DFT results

Task: estimate the DFT-HSE06 result for interstitial Ti in zinc-blende GaAs in F-43m (charge +1, spin 3/2, about Td symmetry, nucleus: As with 4 Ga at 2.39 to 2.46 Å, 5.02 Å from the atom with the most spin, mean of 4 alike).
Answer: quadrupole coupling eQVzz/h of ⁷⁵As 36.5 MHz, field-gradient asymmetry η 0.00, net spin on the atom (in its Voronoi cell) -0.004 electrons, net s spin on the atom (in its PAW sphere) 0.001 electrons and net p spin on the atom (in its PAW sphere) -0.004 electrons